Computed values

Formula & Space group & Case & Functional & Result \\
\hline
Pt5NiCu4 & P4/mmm & (110) face, thickness t = 3.8 Å & PBEsol+DMFT & highest long-lived on-site d-electron moment in the paramagnetic (PM) phase 0.671 Bohr magnetons; maximum equal-time d-shell moment 1.072 Bohr magnetons; effective mass enhancement 1.379 \\
Mg3TiRh4 & P4/mmm & - & MS-PBEl & mean density of states in a window of roughly ±0.4 eV centred on EF 0.394 states/eV per atom \\